First-principles data

Within AM05, the (0001) surface of beta-trisilicon tetranitride (P6_3/m) (4.4 Å thick film) (remark: doubtful: it includes the strain energy of another functional's geometry) is found to have a surface energy of 3.05 J/m2. When Si3N4 (phase not stated) is measured, the mean surface energy is 1.8 J/m² (clean powder).
Within optB88-vdW, the (111) surface of cubic elemental ruthenium (Ru) (Fm-3m) (10.9 Å thick film) (remark: doubtful: it includes the strain energy of another functional's geometry) is found to have a surface energy of 2.63 J/m2.
Within PBEsol, the (10-10) surface of hexagonal TiCoSi (P-62m) (15.5 Å thick film) is found to have a surface energy of 3.11 J/m2.
The (11-20) surface of trigonal MgCdS2 (P3m1) (8.1 Å thick film) was studied in PBE+D3 (remark: doubtful: it includes the strain energy of another functional's geometry), where its surface energy equals 0.60 J/m2.
The (110) surface of tetragonal HfZrCN (P4/mmm) (4.6 Å thick film) was studied in PBE, where its surface energy equals 1.60 J/m2.
The (11-20) surface of trigonal MgCdSSe (P3m1) (8.4 Å thick film) was studied in SevenNet-0 (machine-learned potential), where its surface energy equals 0.35 J/m2.
Within PBEsol, the (11-20) surface of trigonal Cd2ZnSTe2 (P3m1) (4.3 Å thick film) is found to have a surface energy of 0.25 J/m2.
Within LDA, the (010) surface of marcasite-type ruthenium diantimonide (16.7 Å thick film) (remark: doubtful: it includes the strain energy of another functional's geometry) is found to have a surface energy of 1.51 J/m2.
The (110) surface of monoclinic TaTiAl8 (P2/m) (5.1 Å thick film) was studied in r2SCAN (remark: doubtful: it includes the strain energy of another functional's geometry), where its surface energy equals 1.32 J/m2.
The (100) surface of orthorhombic magnesium germanium nitride (Pna2_1) (5.5 Å thick film) was studied in MACE-MPA-0 (machine-learned potential), where its surface energy equals 1.62 J/m2.
Within PBEsol, the (010) surface of orthorhombic CaZrSi2 (Amm2) (10.2 Å thick film) (remark: doubtful: it includes the strain energy of another functional's geometry) is found to have a surface energy of 1.67 J/m2.
The (100) surface of orthorhombic Pb2SSe (Pmn2_1) (6.4 Å thick film) was studied in LDA (remark: doubtful: it includes the strain energy of another functional's geometry), where its surface energy equals 0.59 J/m2.
Within EAM (force field), the (100) surface of monoclinic Co3NiCu2 (C2/m) (8.3 Å thick film) is found to have a surface energy of 1.75 J/m2.
The (111) surface of 3C-metallic silver (7.2 Å thick film) was studied in PET-MAD-S 1.6 (machine-learned potential), where its surface energy equals 0.94 J/m2. Experimentally, Ag (Fm-3m) has a mean surface energy of 1.14 J/m² (crystal-vapour).
Within RPBE, the (100) surface of orthorhombic ZrTiSi2 (Pmn2_1) (9.3 Å thick film) (remark: doubtful: it includes the strain energy of another functional's geometry) is found to have a surface energy of 1.66 J/m2.
Within PET-OMat-S (machine-learned potential), the (110) surface of TiPdZn2 (P4/mmm) (8.5 Å film) is found to have a surface energy of 1.25 J/m2.
The (100) surface of orthorhombic VSnO4 (Cmmm) (9.7 Å thick film) was studied in vdW-DF-C09 (remark: doubtful: it includes the strain energy of another functional's geometry), where its surface energy equals 1.50 J/m2.
Within MACE-MPA-0 (machine-learned potential), the (110) surface of B2 MgLa (Pm-3m) (8.4 Å film) is found to have a surface energy of 0.68 J/m2.
The (11-20) surface of rhombohedral LuScSbBi (R3m) (4.3 Å thick film) was studied in WC, where its surface energy equals 0.98 J/m2.
Within PET-OMat-S (machine-learned potential), the (100) surface of epsilon-Ag3Sn (4.9 Å thick film) is found to have a surface energy of 0.54 J/m2.
Within PBE, the (110) surface of orthorhombic TiSnS4 (Imma) (10.0 Å thick film) (remark: doubtful: it includes the strain energy of another functional's geometry) is found to have a surface energy of 0.21 J/m2.
Within PBE, the (110) surface of CsCl-type cobalt monoaluminide (6.0 Å thick film) is found to have a surface energy of 2.18 J/m2.
The (001) surface of PdAu2 (I4/mmm) (12.1 Å film) was studied in SevenNet-0 (machine-learned potential), where its surface energy equals 0.91 J/m2.
The (010) surface of monoclinic HgZn3S4 (Cm) (3.9 Å thick film) was studied in LAK (remark: doubtful: it includes the strain energy of another functional's geometry), where its surface energy equals 0.33 J/m2.
The (100) surface of SnSi2 (I4/mmm) (5.0 Å film) was studied in PBE (remark: doubtful: it includes the strain energy of another functional's geometry), where its surface energy equals 0.40 J/m2.
The (11-20) surface of hexagonal Ni2SeS (P-6m2) (3.6 Å thick film) was studied in CHGNet 0.3.0 (machine-learned potential), where its surface energy equals 0.02 J/m2.
Within PET-MAD-S 1.6+D3(BJ) (machine-learned potential), the (10-11) surface of akimotoite (MgSiO3) (R-3) (11.7 Å film) is found to have a surface energy of 2.16 J/m2.
Within PBE, the (0001) surface of hexagonal Mn3Ir (P6_3/mmc) (6.1 Å thick film) (remark: doubtful) is found to have a surface energy of 2.79 J/m2.
The (010) surface of monoclinic Sb2SeTe2 (Pm) (6.3 Å thick film) was studied in PET-OMat-S (machine-learned potential), where its surface energy equals 0.31 J/m2.
The (10-10) surface of 1T-rhodium ditelluride (P-3m1) (10.2 Å thick film) was studied in PBE (remark: doubtful: it includes the strain energy of another functional's geometry), where its surface energy equals 0.64 J/m2.
The (110) surface of zinc-blende cadmium monosulfide (F-43m) (6.2 Å thick film) was studied in LDA (remark: doubtful: it includes the strain energy of another functional's geometry), where its surface energy equals 0.56 J/m2.
The (100) surface of HfZrO4 (Pmmn) (5.4 Å film) was studied in PBEsol, where its surface energy equals 1.83 J/m2.